crystal & symmetry & method & formation energy per atom [eV per atom] \\
\hline
cubic ReTeS & No. 216 & r2SCAN & -0.45 \\